Computed values

Compound & Space group & Case & Functional & Remark & Result \\
\hline
hydroxylated rutile SnO2(110), with 4.7 terminal OH and 4.7 bridging OH per nm² & - & reaction (O)2Sn(NMe2)2* + H2O → (O)2Sn(NMe2)(OH)* + HNMe2 (co-reactant's ligand exchange; following O-H* + Sn(NMe2)4 → O-Sn(NMe2)3* + HNMe2 and then O-H* + O-Sn(NMe2)3* → (O)2Sn(NMe2)2* + HNMe2; the grafted Sn is bonded to two O of the surface), 1.29 nm² cell & RPBE//r2SCAN+rVV10 & r2SCAN+rVV10 missed its lab check on barriers; a lower path may exist; sensitive to the slab's thickness; the starting fragment isn't quite the equation's & forward reaction barrier from the adsorbed state 0.53 eV; apparent barrier referenced to separated reactants 0.31 eV; reverse reaction barrier relative to the adsorbed product state 0.76 eV; overall energy barrier including desorption (largest rise from any state to a later one) 0.53 eV \\
a-SiO$_2$ surface with OH coverage of 4.1 nm⁻² & - & etch step (*O)2SiCl2 + HF(g) → (*O)SiCl2F + *OH (HF breaking the Si-O back bond; once the site has reacted with 1 HCl), 1.45 nm² slab cell, reaction at the Si with starting bonds of 1.60 and 1.61 Å to O and 2.02 and 2.04 Å to Cl, of which the 1.61 Å one is cleaved & HSE06-D3(BJ)//r2SCAN+rVV10 with a CCSD(T) cluster correction & r2SCAN+rVV10 missed its lab check on barriers; one patch of a glass that a learned potential made; one site of one small amorphous model; the surface is metastable, as it has a lower form & ΔE‡ relative to the adsorbed reactants 1.66 eV; ΔE‡ measured from the separated reactants 1.04 eV; backward activation energy E$_a$,b 1.64 eV \\
outward migration of hydrogen at Ru(0001) & - & 1.7 hydrogen atoms nm⁻², deeper (2.15–4.3 Å) to shallow (≤ 2.15 Å) subsurface site, each the most stable in its range, no quantum tunneling & r2SCAN+rVV10 + harmonic transition-state theory on rescaled rev-vdW-DF2 geometries and vibrations & - & log₁₀[k(200 °C)/s⁻¹] 5.0; log₁₀[k(300 °C)/s⁻¹] 6.4; log₁₀[k(400 °C)/s⁻¹] 7.4 \\
one P atom in Ir(100) (substitutional site, top surface layer) & - & optimized geometry has P off its nominal site & r2SCAN+rVV10 on rescaled rev-vdW-DF2 geometries & the same calculation in rev-vdW-DF2 missed its lab check on pure metals; the real surface reconstructs, unlike this one & reaction energy of P-for-Ir substitution by PH$_3$ gas, with 3/2 H$_2$(g) and solid Ir as by-products -2.13 eV; energy of the impurity at this site relative to the same kind of site 3.8 Å deep (negative means more stable here) -3.49 eV \\
Pt$_5$Ti$_3$ & Ibam, #72 & r2SCAN-relaxed structure, a < c < b & r2SCAN with spin–orbit coupling + Boltzmann transport with a constant mean free path & not checked against measurements & transverse Lorentz-force magnetoresistance Δρ/ρ (mean over three axes, B × MFP = 100 T nm) 1.7 %; transverse Lorentz-force magnetoresistance Δρ/ρ (mean over three axes, B × MFP = 1000 T nm) 51 %; orbital Δρ$_∥$/ρ$_0$ averaged over three axes at Bℓ = 100 T·nm 0.77 %; orbital Δρ$_∥$/ρ$_0$ averaged over three axes at Bℓ = 1000 T·nm 15 % \\
low-density non-crystalline InGaZnO$_4$ (mass density 5.24 g/cm³) & - & Ga atom (bonded to 4 O; 3.85 Å from the defect) at an O vacancy (charge +2; the missing O was bonded to 2 Ga and 1 Zn; nearest metals Zn at 2.3 Å, Ga at 2.5 Å, Ga at 2.7 Å, In at 3.3 Å and Ga at 3.8 Å) & r2SCAN & not checked against measurements; a learned potential made the glass; includes a lasting rearrangement of the glass; without the cell's charged background, about 0.2 eV higher per unit of positive charge; with the core hole its sign may differ & initial-state Ga 1s binding energy relative to the average for gallium in the defect-free film -0.01 eV; defect-induced initial-state shift in the Ga 1s binding energy of the same atom -0.27 eV \\
tantalum & Im-3m, #229 & free-standing (110) slab, 0.7 nm thick,, slab of 3 atomic layers, ordered O adlayer (6.5 atoms/nm²) on the top surface, 300 K, transport along [001] & PBEsol on rescaled r2SCAN geometries & not checked against measurements & ballistic-limit G/W (chemical potential shift Δμ = -0.2 eV) 9.65 G₀/nm; ballistic-limit G/W (chemical potential shift Δμ = -0.1 eV) 9.72 G₀/nm; ballistic-limit G/W (chemical potential shift Δμ = +0.1 eV) 9.98 G₀/nm; ballistic-limit G/W (chemical potential shift Δμ = +0.2 eV) 9.99 G₀/nm \\
aqueous [Zr(H3SiO4)2(OH)2(H2O)3] & - & pentagonal bipyramidal, singlet, ligand bound by 2 O, protonated at O ×6; ligand, in any protonation state: silicate & B3LYP-D4/C-PCM with 12 explicit outer waters & - & average Zr–O bond distance to the ligand 2.071 Å; mean Zr–O(hydroxo) distance 2.080 Å; average zirconium–water bond length 2.355 Å; number of hydrogen bonds accepted from the solute by outer-shell water molecules 9; no. of H-bonds accepted from outer H₂O 9 \\